Compound & Space group & Case & Method & Remark & Result \\
\hline
sapphire (aluminium oxide) & - & Br-for-O substitution, [defect] = 1×10²⁰ cm⁻³, q = +1, ignoring scattering from mobile carriers & r²SCAN + T-matrix and Boltzmann transport & this method missed its lab check on dopants that give free carriers & mode-averaged phonon scattering rate at 2 THz due solely to defect-induced mass disorder 0.47 ns⁻¹; mode-averaged phonon scattering rate at 3 THz due solely to defect-induced mass disorder 3.3 ns⁻¹; mode-averaged phonon scattering rate at 4 THz due solely to defect-induced mass disorder 19 ns⁻¹; mode-averaged phonon scattering rate at 6 THz due solely to defect-induced mass disorder 140 ns⁻¹; mode-averaged phonon scattering rate at 8 THz due solely to defect-induced mass disorder 71 ns⁻¹; mode-averaged phonon scattering rate at 12 THz due solely to defect-induced mass disorder 30 ns⁻¹ \\
InGaZnO₄ in a low-density amorphous state at 5.53 g/cm³ & - & O atom (bonded to 1 In and 2 Ga; 3.61 Å from the defect) at interstitial H (charge -1; as a hydroxyl; nearest metals Ga at 2.4 Å, In at 2.8 Å, In at 2.8 Å, Ga at 2.9 Å and Zn at 2.9 Å) & r²SCAN & not checked against measurements; a learned potential made the glass; it may ionize in a larger cell; metals trap two of the electrons, and in HSE06 such forms are almost never as stable as charge +1; includes a lasting rearrangement of the glass; without the cell's charged background, about 0.2 eV higher per unit of positive charge; with the core hole its sign may differ & initial-state O 1s core-level shift (CLS) from the mean O binding energy in the defect-free film -0.11 eV; initial-state O 1s core-level binding energy shift relative to the same atom in the defect-free structure -0.50 eV \\
surface reaction SiF₂N(CH₃)₂_ads → N(CH₃)₂_ads + SiF₂_ads on Mo₃Si(110), Si termination & - & - & rev-vdW-DF2 & not checked against measurements & reaction energy at infinite separation of the adsorbed species 0.66 eV \\
the reaction Zr(Cp)* → Zr* + (Cp)* on Si-terminated ZrSi2(021) (axes c < a < b) & - & - & r²SCAN+rVV10//rev-vdW-DF2 & the same calculation in rev-vdW-DF2 missed its lab check; the saddle has no imaginary mode on a rigid slab; the surface itself rearranges; DFT didn't follow the whole path & Ea from the adsorbed reactant 3.18 eV \\
SiH* → H* + Si* on Ru(0001) & - & - & harmonic transition-state theory on RPBE//rev-vdW-DF2 & - & log10 of the rate constant of the forward reaction in s⁻¹ at 200 °C 11.5; log10 of the rate constant of the forward reaction in s⁻¹ at 300 °C 11.8; log10 of the rate constant of the forward reaction in s⁻¹ at 400 °C 12.0; log10 of the reverse rate coefficient in s⁻¹ per surface site at 300 °C, for unit coverages of the reacting species 10.9 \\
SiOCH, modeled as methylated amorphous SiO₂ with 2.8 Si-CH₃ and 1.4 OH per nm² & - & reaction MeSH → SMe* + H* (by S-H scission, opening one of the surface's Si-O bonds; MeSH = methanethiol), 1.45 nm² supercell, gas pressure 10 Pa & transition-state theory on rev-vdW-DF2//r²SCAN+rVV10 & this method missed its lab check on sticking probabilities; one patch of a glass that a learned potential made; the product can fall back, so it assumes a further step that takes 1 s; the slab may have a lower form & log₁₀ of the net reaction rate per surface site (s⁻¹) at 150 °C, side reactions ignored -13.4; log₁₀ of the net reaction rate per surface site (s⁻¹) at 250 °C, side reactions ignored -13.4; log₁₀ of the net reaction rate per surface site (s⁻¹) at 350 °C, side reactions ignored -13.3; log₁₀ of the net reaction rate per surface site (s⁻¹) at 450 °C, side reactions ignored -13.2 \\
beta-trisilicon tetranitride & P6₃/m, hexagonal & Zn-for-Si substitution, N↑ − N↓ equivalent to 1 μB at q = +1 and 2 μB at q = 0 & DD-r²SCAN & the spin is unsure; a lower electronic state was found; from an extrapolated curve; such values missed their lab check & lattice relaxation energy in charge state +1, starting from the relaxed structure of charge state 0 1.31 eV \\
Si(100)-(2×1), with one OH and one H on each dimer, and every OH on the same side of the row & - & etch step (*Si)2(*SiH)Si(OH) + H2O(g) + H2O(g) → (*Si)2Si(OH)2 + *SiH2 + H2O(g) (H2O breaking the Si-Si dimer bond, with a second H2O as the proton's relay), 1.18 nm² cell & ωB97M-V//r²SCAN+rVV10 & r2SCAN+rVV10 missed its lab check on barriers; a higher saddle may lie on the way & intrinsic activation energy (relative to the adsorbed reactant) 1.71 eV; ETS relative to the separated reactants 0.46 eV; reverse activation energy from the adsorbed products 1.93 eV \\
(1̄11)-oriented monoclinic HfO₂ after surface hydroxylation (2.3 × 10¹⁴ terminal and 2.3 × 10¹⁴ bridging OH groups/cm²) & - & F atom (bonded to H, and to Hf of the surface; donating an H bond to O) of intact adsorbed HF, adsorbed at a surface density of 0.76 × 10¹⁴ per cm² & r²SCAN on r²SCAN+rVV10 geometries & at best metastable, as a reacted form is lower & ground-state partial charge on F from Bader analysis -0.79 e; final-state partial charge on F from Bader analysis, including the charge of the core hole -0.02 e; core-hole-induced increase in the adsorbate's Bader electron count (overestimates CT) 0.22 \\
supported Pd_5 cluster on bare β-phase Mo₂N(001) & - & best structure from the search, no reaction with the substrate & r²SCAN+rVV10 & this method missed its lab check; the slab's magnetism may be an artefact & island binding energy per atom with respect to well-separated adatoms (> 0 if bound) 0.08 eV; energy required to detach a single atom from the cluster onto the bare surface as an isolated adatom 0.52 eV; average binding energy per atom of the supported cluster, free-atom reference (positive = bound) 4.47 eV \\
dimerized (100) face of Si₀.₅Ge₀.₅ (2×1 reconstruction, every dimer atom singly H-terminated) & - & reaction Ge-H* + GeH4 → Ge-GeH3* + H2, 1.22 nm² supercell, gas pressure 10 Pa & transition-state theory on r²SCAN+rVV10 & not checked against measurements; one random arrangement of the alloy & log10(ν_des / s⁻¹) of the gaseous product at 250 °C 10.3; log10 of the rate coefficient for desorption of the gaseous product in s⁻¹ at 250 °C 11.1 \\
gallium(III) nitride (GaN) & - & Pt interstitial, N↑ − N↓ equivalent to 0 μB at q = +2 and 1 μB at q = +1 & r²SCAN & such values missed their lab check & PL FWHM (0 K, electron capture, initial charge +2) 0.28 eV \\
surface reaction SiN(CH₃)₂* + H* → HN(CH₃)₂* + Si* on the Ni/Si-terminated NiSi(111) surface & - & - & optB88-vdW//rev-vdW-DF2 & the same calculation in rev-vdW-DF2 missed its lab check; the saddle is only one stage's, and another may be higher; a much lower path may exist; DFT didn't follow the whole path & energy barrier measured from the isolated adsorbed reactants 1.79 eV \\
W substituting for Al at the Σ5 (310)[001] symmetric tilt grain boundary in RhAl with the CsCl structure & - & most stable site, solute coverage of 1 atom per 0.84 nm² & r²SCAN & - & shortest W-Rh distance from the solute 2.69 Å; shortest W-Al distance from the solute 2.82 Å; Hirshfeld-projected local moment on the W impurity atom 0.00 μ_B; site volume of the W solute from Voronoi tessellation 15.7 Å3 \\
Si DB (back bonds: 2 Ge, 1 Si) near the HfO₂/SiO₂/Si₀.₇₅Ge₀.₂₅(001) interface (Si₀.₇₅Ge₀.₂₅ pseudomorphic to Si) & - & 0.6 Å into the Si0.75Ge0.25 from interface 4, the lower (001) face of Si0.75Ge0.25 against SiO2, total charge 0, reaction: Si-H + NH3 → Si-NH2 + H2 & RPBE & one path at one site in one model; the bonds that change differ from those named; an end point may not be fully relaxed; the path dips below its end; not checked against measurements & ΔE_rxn 0.20 eV \\
180° polarization domain wall on (314̄0) in wurtzite-structure AlN & - & IDB* structure, kink-kink separation 3.5 cells, kink-mediated wall motion using the existing kinks, ε_biax = -4% (⊥ polar axis) & LDA on r²SCAN+rVV10 geometries & not checked against measurements & domain wall energy 356.3 mJ/m²; domain-wall motion barrier per unit wall area 221.5 mJ/m² \\
perovskite BaZrO3 & - & (111) film at +2% biaxial strain, space group R-3c & r²SCAN+rVV10 & not checked against measurements & Zr effective coordination number 6; greatest distance of any Zr atom from its ideal site 0.00 Å; greatest distance of any O atom from its ideal site 0.06 Å \\
Si2N2O & Cmc21 & Cu on Si's site, charge -1, spin 1, about C1 symmetry, nucleus: N with 2 Si at 1.68 to 1.69 Å and 1 Cu at 1.91 Å, 1.91 Å from the atom with the most spin & r²SCAN on HSE06 geometries & in a test radical the isotropic part was over 25% off the all-electron value & ¹⁴N Fermi contact hyperfine constant 24.7 MHz; ¹⁴N dipolar HFCC A_dip (A∥ = A_iso + 2A_dip) 5.60 MHz \\
gas-phase fragmentation of the rearranged SnOCl⁺ cation to Cl⁺ and neutral SnO & - & - & ωB97M-V//ωB97X-D3(BJ) & not checked against measurements; unsure, as CCSD(T) disagrees & fragmentation energy at 0 K 6.34 eV \\
zinc-blende InP & F-43m & Ga on P's site, net spin 3 μB at charge +1 and 2 μB at charge 0 & HSE06 & the same atoms are lower as another defect; the spin is unsure; such energies were too low in their lab check & photon energy of vertical emission on electron capture at charge +1, if radiative 0.56 eV; vertical photoionisation energy for electron release from charge state 0 1.14 eV; Eem for hole capture at q = 0 (vertical, if radiative) 0.21 eV; vertical optical transition energy for hole ionization at q = +1 0.79 eV \\
RuTiSi & Ima2, orthorhombic & at the r2SCAN equilibrium geometry, lattice constants ordered c < a < b & GGA-PBEsol & - & Fermi velocity averaged over the Fermi surface 2.68 ×10⁵ m/s \\
180° polarization domain wall on (314̄0) in wurtzite-structure MgS & - & IDB*-type boundary kinked every 3½ cells, advancing by displacement of its kinks & r²SCAN & not checked against measurements & domain wall energy 92.6 mJ/m²; domain-wall motion barrier per unit wall area 50.2 mJ/m²; ΔP (across the wall) 108.9 μC/cm² \\
4H-SiC(0001), with one H on each top Si atom, after adsorbing 1.0 HCl per nm² & - & removal of one surface atom as SiCl(g), cell area 0.98 nm² & r²SCAN+rVV10 & not checked against measurements; a rebuilt layer, which a real surface needn't reach; an upper bound; on the hexagonally stacked one of this polytype's two terraces & removal energy at the easiest site found, with any ligands taken from the surface 9.53 eV \\
β-gallia & C2/m, monoclinic & Snᵢ diffusion, path: the lowest for long-range travel along one line, charge +2 & r²SCAN & a rival form or path lies close; not checked against measurements & energy barrier to migration with the cell volume changed hydrostatically by -1.5% 1.199 eV; energy barrier to migration with the cell volume changed hydrostatically by +1.5% 1.138 eV; activation energy for migration under -2% biaxial strain in the (001) plane 1.042 eV; activation energy for migration under +2% biaxial strain in the (001) plane 1.426 eV; hopping barrier at ε = -1% under uniaxial stress σ ∥ [100] 1.221 eV; hopping barrier at ε = +1% under uniaxial stress σ ∥ [100] 1.118 eV \\
gas-phase dissociative electron attachment e⁻ + AlMe(OSiH3) → AlMe + SiH3O⁻ & - & - & ωB97M-V//ωB97X-D3(BJ) & not checked against measurements & Eth (thermochemical, 0 K) 0.93 eV \\
surface reaction CHNH_ads → CH_ads + NH_ads on TaSi₂(101̄2), Si termination & - & - & harmonic transition-state theory on optB88-vdW//rev-vdW-DF2 & the same calculation in rev-vdW-DF2 missed its lab check on barriers & log10 of the rate constant of the forward reaction in s⁻¹ at 200 °C 8.5; log10 of the rate constant of the forward reaction in s⁻¹ at 300 °C 9.3; log10 of the rate constant of the forward reaction in s⁻¹ at 400 °C 9.9 \\
gaseous TaHF2 & - & name: difluorohydridotantalum & binary-encounter-Bethe (BEB) theory on Hartree-Fock orbitals with an ωB97M-V threshold & not checked against measurements; Hartree-Fock's electronic state may differ from DFT's; a ground state's spin is unsure & peak electron-impact total ionization cross section (TICS) 6.69 Å²; energy of the electron-impact ionisation cross-section maximum 89 eV \\
vapor-phase TiCl₃(OH) splitting into neutral TiCl₃ and OH fragments & - & - & CCSD(T)//ωB97X-D3(BJ) & not checked against measurements; some of this molecule's thresholds have a large triples correction & bond strength (BDE, 0 K) 4.54 eV \\
SiClCH₃(ads) → CH₃(ads) + SiCl(ads) on Cu(111) & - & - & optB88-vdW//rev-vdW-DF2 & the same calculation in rev-vdW-DF2 missed its lab check & Ea from the adsorbed reactant 1.26 eV \\
CH₂OH(ads) → CH₂(ads) + OH(ads) on Rh(111) & - & - & optB88-vdW//rev-vdW-DF2 & the same calculation in rev-vdW-DF2 missed its lab check & Ea from the adsorbed reactant 0.92 eV \\
unsupported (111) nanosheet comprising 5 cationic layers of orthorhombic Pca21-Hf₀.₅Zr₀.₅O₂ & - & polar axis c, Hf and Zr in alternate planes, with 1 × (3 O replaced by 2 N) on each face per 45 Å² cell & r²SCAN+rVV10 & not checked against measurements; includes the effect of the field from its faces' net charge & excess normal force per unit width per face along the 7.14 Å cell edge (positive in tension) 3.74 N/m; excess stress per surface transverse to the 7.14 Å cell edge (positive values tensile) 1.45 N/m; absolute excess shear stress per surface along the 7.14 Å lattice vector 0.12 N/m \\
polar orthorhombic (Pca21) Hf0.5Zr0.5O2 & - & (101) film at -2% biaxial strain, one quasi-random Hf16Zr16O64 cell, single domain, axis 1 the long one and 3 along the polarization as counted from fluorite & r²SCAN+rVV10 & - & e33 (clamped-ion) 0.65 C m⁻²; e33 − e33^(0), with e33^(0) the clamped-ion term -2.47 C m⁻²; clamped-ion elastic stiffness constant c33 452 GPa \\